compound, space group, functional, result
Cr2Rh5Ir, Amm2, DFT-r2SCAN, field gradient Vzz (Ir) 2.62 ×10²¹ V/m²; field gradient's asymmetry (Ir) 0.44; quadrupole coupling size (Ir) 51.8 MHz; highest NQR line (Ir) 26.7 MHz
AlMnIr2, No. 123, DFT-r2SCAN, field gradient Vzz (Ir) 3.05 ×10²¹ V/m²; field gradient's asymmetry (Ir) 0.04; quadrupole coupling size (Ir) 60.1 MHz; highest NQR line (Ir) 30.1 MHz
IrCoCa2O6, No. 14, r2SCAN+U, field gradient Vzz (Ir) 2.31 ×10²¹ V/m²; field gradient's asymmetry (Ir) 0.42; quadrupole coupling size (Ir) 45.5 MHz; highest NQR line (Ir) 23.4 MHz
Y4La, No. 87, DFT-r2SCAN, field gradient Vzz (La) 1.52 ×10²¹ V/m²; field gradient's asymmetry (La) 0.96; quadrupole coupling size (La) 7.59 MHz; highest NQR line (La) 1.47 MHz; field gradient Vzz (Y) -2.78 ×10²¹ V/m²; field gradient's asymmetry (Y) 0.75